- BeBrCl in Ima2: rev-vdW-DF2 formation energy referenced to the Ibam phases of BeCl2 and BeBr2 2.934 meV atom⁻¹
- ordered BeBr1.5Cl0.5 in Cm, monoclinic: PBEsol+D3 formation energy referenced to the Ibam phases of BeCl2 and BeBr2 2.890 meV atom⁻¹